r2SCAN predicts that the (123) facet of Ga9 Ni2 Y3 (Immm, No. 71) (remark: on (123), next to Ga and Y, at a higher saddle than the lowest, with the bond at 1.11 Å) has a r2SCAN TS energy for H₂ dissociation relative to the gas-phase molecule and clean surface of 0.06 eV. r2SCAN predicts that the (0001) facet of Ti₃GeC₂ MAX phase (remark: on the Ti side of (0001), nearest to Ti) has a r2SCAN TS energy for H₂ dissociation relative to the gas-phase molecule and clean surface of 0.12 eV. r2SCAN predicts that the (100) surface of Mn11Pb8 (Pnma) (remark: on the Mn side of (100), next to Mn, at a higher saddle than the lowest, with the bond at 1.11 Å) has a r2SCAN TS energy for H₂ dissociation relative to the gas-phase molecule and clean surface of 0.17 eV. r2SCAN predicts that the (312) facet of Fe5 Ni7 (C2/m, No. 12) (remark: on (312), next to Fe, at a higher saddle than the lowest, with the bond at 1.06 Å) has a r2SCAN TS energy for H₂ dissociation relative to the gas-phase molecule and clean surface of -0.02 eV.